Simulation summary

BS2 (space group P2_1/c), C substitutional on B (C_B) (site 2 of 2), 1 in 8
functional: r²SCAN+D3(BJ)
lattice parameter a: 6.841 Å
cell parameter along the b axis: 10.45 Å
lattice parameter c: 7.707 Å
mean dopant-site bond length (CN = 3): 1.706 Å
lattice volume change on a per-atom basis: -0.921 %

pyrite-type PbO2, Mn substitutional on Pb (Mn_Pb), 1 in 8
functional: r²SCANh
calculated largest gap near EF: 0.474 eV
calculated electronic gap between occupied and empty levels: 0.474 eV
net magnetic moment of the simulation cell (spin only): 3 μB
maximum local spin moment: 2.852 μB
expt.: undoped PbO2 (β, P42/mnm): optical gap 1.7 eV

Sr4MoVO8 (space group Cmmm), neutral missing O atom (Va_O) (next to 1 V), 28-atom cell, from the pure elements
functional: WC
remark: doubtful: it includes the strain energy of another functional's geometry
E_f: 5.6 eV

AgNi2GaF8 (space group Cmmm), (100) surface, 10.0 Å film
functional: DFT (PBEsol)
magnetic moment per atom: 0.3 Bohr magnetons per atom

V5MnFe4(110) surface (space group P4/mmm), 8.0 Å film
functional: SevenNet-0 (machine-learned potential)
surface energy per unit area: 2.0 J/m^2

Mg2ZrO4(010) surface (space group C2/m), 8.3 Å film
functional: DFT (r2SCAN)
calculated electronic band gap: 2.3 eV

Ir2ZnGa(110) surface (space group P4/mmm), 6.4 Å film
functional: DFT (r2SCAN)
avg. NN distance rNN: 2.555 Å
separation of the film's two opposite outermost atomic planes: 4.529 Å
min. internuclear distance: 2.497 Å

Hf2TiNbN4(11-20) surface (space group R3m), 4.7 Å film
functional: DFT (PBEsol)
workfunction: 3.6 eV

RuCo3CuAl3 (space group P4mm), neutral missing Al atom (v_Al) (next to 5 Al, 5 Co and 4 Ru), 32-atom cell
functional: DFT (r2SCAN)
density of electronic states g(E) within roughly 0.4 eV on either side of the Fermi level: 0.641 states/eV per atom
degree of spin polarisation around EF: -37.12 %
net magnetic moment of the simulation cell (spin only): 17.52 μB
maximum local spin moment: 2.042 μB

CaIrB (space group C2/m), Sr substituting for Ca, 1 in 12
functional: DFT (r2SCAN)
lattice parameter a: 6.909 Å
cell parameter along the b axis: 8.970 Å
lattice parameter c: 6.970 Å
mean dopant-site bond length (CN = 17): 3.328 Å
lattice volume change on a per-atom basis: 0.333 %

Co2FeAl (space group Fm-3m), Ir substituting for Co, 1 in 16
functional: hybrid DFT (HSE06)
substitution energy: -1.2 eV

Zr8ZnN4 (space group P-1), neutral interstitial Zn (Zn_i), 26-atom cell
functional: DFT (r2SCAN)
maximum change in position of a host atom: 1.046 Å